| crystal | symmetry | case | functional | mean phonon Γ/ω at 300 K (r2SCAN+U BTE, atomic mass of one species altered) [%] | κ_C/(κ_P + κ_C) at T = 300 K (phonon BTE, r2SCAN+U, mass substitution on one element) [%] | ratio of four-phonon to total scattering for heat-transporting modes at T = 300 K in an r2SCAN+U BTE calculation with the mass of one atomic species altered [%] | mean free path Λ_50 at which the normalised cumulative κ_lat reaches 0.5 (r²SCAN+U BTE, one element's mass modified, T = 300 K) [nm] |
|---|---|---|---|---|---|---|---|
| fayalite (Fe2SiO4) | - | temperature: 300, mass of: Fe, mass: 24.3 | Boltzmann equation in r²SCAN+U, with Fe's mass set to 24.3 | 3.07 | 14.77 | 9.5 | 14.7 |
| scandium tungsten oxide ScWO4 | Cmmm, orthorhombic | temperature: 300, mass of: W, mass: 98.0 | Boltzmann equation in r²SCAN+U, with W's mass set to 98 | 1.70 | 2.00 | 5.0 | 33.6 |
| magnesium vanadium oxide Mg2VO3 | I4/mmm, tetragonal | temperature: 300, mass of: V, mass: 24.3 | Boltzmann equation in r²SCAN+U, with V's mass set to 24.3 | 0.68 | 1.23 | 11.1 | 35.7 |
| magnesiochromite (Cr2MgO4) | - | temperature: 300, mass of: O, mass: 52.0 | Boltzmann equation in r²SCAN+U, with O's mass set to 52 | 0.32 | 1.57 | 4.5 | 103.2 |